Computed values

amorphous Al₂O₃ film surface with an areal OH density of 7.2/nm², reaction Hf(NEtMe)4 → Hf(NEtMe)3* + NEtMe* (Hf(NEtMe)4 = tetrakis(ethylmethylamido)hafnium), 2.22 nm² of surface per supercell by optB88-vdW//r2SCAN+rVV10 (remark: r2SCAN+rVV10 missed its lab check on barriers; one patch of a glass that a learned potential made; the slab has a lower form) => ETS relative to the separated reactants -0.94 eV
gaseous SiHCl3, partial pressure 10 Pa in 100 Pa of N₂ by unimolecular rate theory on ωB97M-V//PBE0-D3(BJ) (remark: this method missed its lab check on main-group rates) => log₁₀ of the overall single-step unimolecular decomposition rate (s⁻¹) at 100 °C -26.6, log₁₀ of the overall single-step unimolecular decomposition rate (s⁻¹) at 200 °C -18.0, log₁₀ of the overall single-step unimolecular decomposition rate (s⁻¹) at 300 °C -12.5, log₁₀ of the overall single-step unimolecular decomposition rate (s⁻¹) at 400 °C -8.6, temperature at which the total single-step unimolecular decomposition rate constant reaches 0.01 s⁻¹ 715 °C
non-crystalline In–Ga–Zn oxide with [In]:[Ga]:[Zn] = 3:1:2, O atom (bonded to 2 In and 1 Ga; 3.36 Å from the defect) at an O vacancy (charge 0; the missing O was bonded to 1 In, 1 Ga and 2 Zn; nearest metals In at 1.4 Å, Zn at 1.8 Å, Zn at 2.6 Å, Ga at 3.0 Å and Ga at 3.6 Å) by DFT (r2SCAN) (remark: not checked against measurements; a learned potential made the glass; with the core hole its sign may differ) => O 1s binding energy shift in the initial-state approximation, relative to the O mean in the pristine film -0.04 eV, initial-state O 1s core-level binding energy shift relative to the same atom in the defect-free structure -0.47 eV
bare Cu(111), ordered monolayer of the alcohol C8H18O (R-OH → RO* + ½ H2, R = octyl) by BEEF-vdW on rev-vdW-DF2 geometries (remark: this kind of calculation missed its lab check) => packing density with the lowest energy per molecule among 3.64, 4.55 and 5.21 3.64 molecules/nm²
wurtzite Al0.83Sc0.17N with Y on 16.7% of the cation sites, stress-free, one quasi-random Al32Sc8Y8N48 cell by r2SCAN+rVV10 (remark: not checked against measurements) => lattice parameter a 3.307 angstrom, c-axis length 5.078 angstrom
W(110)/m-HfO₂(010)/W(110) (+5.6 O/nm²), N on O's site (1.7 Å into the monoclinic HfO2(010) from the electrode's outer plane; nearest its centre are N at 0.0 Å, W at 2.0 Å and W at 2.1 Å) in a stack by PBEsol on r2SCAN geometries (remark: atoms' shifts narrowly missed their lab check; one small model of the interface) => defect-induced initial-state W 4f core-level shift for one atom 2.0 Å from the defect center 0.00 eV, defect-induced initial-state W 4f core-level shift for one atom 2.1 Å from the defect center 0.05 eV, mean defect-induced chemical shift of the hafnium 4f binding energy (initial state, 2 atoms at 2.1 Å from the defect centre) -0.19 eV, mean defect-induced chemical shift of the oxygen 1s binding energy (initial state, 2 atoms at 2.7 Å from the defect centre) 0.00 eV, defect-induced initial-state O 1s core-level shift for one atom 2.8 Å from the defect center -0.08 eV, initial-state O 1s binding-energy shift caused by the defect (mean over 2 atoms 2.9 Å from the defect's centre, the 3rd highest in value of 3 sorts there) -0.06 eV
bilayer of α-In2Se3-type In2S3 (fourfold side up) on α-In2Se3-type In2S3 (fourfold side down) in AbBcA BcAaB stacking, stacking sequence read from the bottom up, capital letters denote anions by optB86b-vdW (remark: not checked against measurements) => VBM relative to the vacuum level above -5.582 eV, energy of the conduction band bottom with the top-side vacuum level set to zero -4.667 eV
elementary step CH₂CCCHCHC* + * → CHCCCHCHC* + H* on Rh(211) by harmonic transition-state theory on optB88-vdW//rev-vdW-DF2 (remark: the same calculation in rev-vdW-DF2 missed its lab check on barriers) => log10(kf/s⁻¹) at 200 °C 6.9, log10(kf/s⁻¹) at 300 °C 8.0, log10(kf/s⁻¹) at 400 °C 8.8, base-10 logarithm of the per-site reverse rate constant in s⁻¹ at 300 °C and unit coverages 5.8